Simulation summary

Formula & Symmetry & System & Theory & Density of states within about 0.2 eV of the Fermi energy [states/eV per atom] & Average Fermi velocity [10⁵ m/s] \\
\hline
trigonal HfSiCSn & No. 156 & on the lattice of GeSiCSn & rev-vdW-DF2 & 0.173 & 5.685 \\